{"formula": "MnAuO₃", "sg": "P2₁/m", "xc": "LDA+U", "remark": "not the ground state", "directional harmonic mean hole mass ⟨1/mh*⟩⁻¹ [m_e]": 2.662, "largest local spin magnetic moment μ_spin [μ_B]": 3.777}
{"formula": "MgTlO₆I", "sg": "P312", "xc": "optPBE-vdW", "remark": "doubtful", "directional harmonic mean hole mass ⟨1/mh*⟩⁻¹ [m_e]": 3.797}
{"formula": "BiSbSe2Te", "sg": "R3m", "xc": "r2SCAN+D3(BJ)", "directional harmonic mean hole mass ⟨1/mh*⟩⁻¹ [m_e]": 0.305}
{"formula": "copper cadmium tin sulfide", "sg": "Fmm2", "xc": "TASK", "directional harmonic mean hole mass ⟨1/mh*⟩⁻¹ [m_e]": 0.417}
{"formula": "Tl₂VCl₅F", "sg": "I4mm", "xc": "r²SCAN", "directional harmonic mean hole mass ⟨1/mh*⟩⁻¹ [m_e]": 1.196, "largest local spin magnetic moment μ_spin [μ_B]": 1.002}
{"formula": "Cd₃ZnTe₄", "sg": "Cm", "xc": "LDA", "directional harmonic mean hole mass ⟨1/mh*⟩⁻¹ [m_e]": 0.175}
{"formula": "CsKCa₂Sb₂", "sg": "P4mm", "xc": "r²SCAN", "remark": "doubtful", "directional harmonic mean hole mass ⟨1/mh*⟩⁻¹ [m_e]": 1.115}
{"formula": "SrLaNSe", "sg": "Pca2₁", "xc": "r²SCAN", "remark": "doubtful", "directional harmonic mean hole mass ⟨1/mh*⟩⁻¹ [m_e]": 1.397}
{"formula": "GaAlPSb", "sg": "Cm", "xc": "mBEEF", "directional harmonic mean hole mass ⟨1/mh*⟩⁻¹ [m_e]": 0.256}
{"formula": "SrSO₂", "sg": "Aea2", "xc": "GGA-PBEsol", "directional harmonic mean hole mass ⟨1/mh*⟩⁻¹ [m_e]": 1.692, "G_VRH [GPa]": 17.13, "VRH Young's modulus [GPa]": 46.83, "frequency of the highest optical mode at Γ in the computed cell [cm⁻¹]": 805.5, "VRH Poisson's ratio": 0.367, "isotropic aggregate VP [km s⁻¹]": 4.552}
{"formula": "AlIn3PAsSb2", "sg": "Amm2", "xc": "HSE", "directional harmonic mean hole mass ⟨1/mh*⟩⁻¹ [m_e]": 0.106, "ΔH_mix relative to Al₄PAsSb₂ (Amm2) and In₄PAsSb₂ (Amm2) [meV/atom]": 20.55}
{"formula": "Cs2KMoBr6", "sg": "Fm-3m", "xc": "optPBE-vdW", "directional harmonic mean hole mass ⟨1/mh*⟩⁻¹ [m_e]": 2.815, "largest local spin magnetic moment μ_spin [μ_B]": 2.449}